Calculated properties

1. Ba5Bi2O2 in P4/mmm, neutral Bi vacancy (8-fold site), 36-atom cell, from the pure elements: SevenNet-l3i5 (machine-learned potential) formation energy E_f 1.4 eV